Simulation summary

When Ir on BO2-ended BaZrO3 at −1% strain, with Ti in its skin is calculated with LDA, the electron barrier Φ<sub>e</sub> is 0.947 eV and the interfacial separation energy is 3.93 J m⁻².

When BeIr<sub>2</sub>KB (space group I4mm) is calculated with r2SCAN, the net magnetization is 0.00 Bohr magnetons per atom.

We ran PBEsol on Si: silicon with 3 N and 1 Si added, in charge state +1, structure cbab7b and found that its energy relative to the initial configuration is 3.04 eV.

We ran r2SCAN on PdLaGeSi<sub>2</sub>(100) (space group I4mm) and found that its r²SCAN barrier height E<sub>b</sub> for dissociative chemisorption of gaseous H<sub>2</sub> is 0.60 eV, its r2SCAN H<sub>2</sub>* dissociation barrier is 0.74 eV, its transition-state energy E<sub>TS</sub> for dissociative adsorption of H<sub>2</sub> (r²SCAN) is 0.60 eV, its molecular H<sub>2</sub> adsorption energy (DFT, r2SCAN) is -0.14 eV and its DFT-r2SCAN energy of side-by-side H<sub>2</sub> dissociation products is -0.03 eV.

We ran r2SCAN on ZnSO4·H2O (space group C2/c) and found that its hole polaron level above the VBM is 2.22 eV and its hole self-trapping energy is 0.80 eV.

When Sn<sub>2</sub>Ir<sub>3</sub>Th<sub>3</sub>Ge(011) (space group Amm2) is calculated with PET-MAD, the non-dissociative N<sub>2</sub> adsorption energy for structures optimised and evaluated with a machine-learning interatomic potential is -0.32 eV.

When NiRaSi(001) (space group C2/m) (non-spin-polarized) is calculated with r2SCAN, the work function φ is 1.84 eV.

When PtNbSi(001) (space group Pnma) is calculated with r2SCAN, the work function φ is 4.51 eV.

When ZrNF (space group P2<sub>1</sub>/c) is calculated with HSE06, the computed lowest direct bandgap is 3.75 eV.

When HgAlP3O9 (space group P-6c2) is calculated with r2SCAN, the theoretical density is 4.17 g/cm^3, the energy above the lowest-energy combination of other phases is 93 meV atom⁻¹ and the cohesion energy is 5.12 eV/atom.

We ran r²SCAN on GaP:Zn,S ([Zn] = 10^20.52 cm⁻³, [S] = 10^17.3 cm⁻³) grown at 1000 °C with anion share 0.6 and found that its log10 hole carrier concentration (cm-3) is 20.50, its compensating charge density (log10 of the value in cm⁻³) is 18.65, its common logarithm of the solubility per cubic centimeter is 20.40 and its supersaturation Δμ is 0.0647 eV.

We ran r2SCAN on NiBaAs (space group Cmce) and found that its V/N is 24.4 A^3/atom.